First-principles data

* a-InGaZnO₄ (low density, 4.75 g/cc), 7 non-hydroxyl O atoms (those within 4 Å of the defect) at interstitial H (charge -1; as a hydroxyl; nearest metals Zn at 2.4 Å, In at 2.7 Å, Ga at 3.0 Å, Zn at 3.4 Å and Zn at 4.0 Å): r²SCAN (remark: not checked against measurements; a learned potential made the glass; metals trap two of the electrons, and in HSE06 such forms are almost never as stable as charge +1; includes a lasting rearrangement of the glass; without the cell's charged background, about 0.2 eV higher per unit of positive charge) mean initial-state O 1s binding-energy shift (relative to the same atoms without the defect) -0.03 eV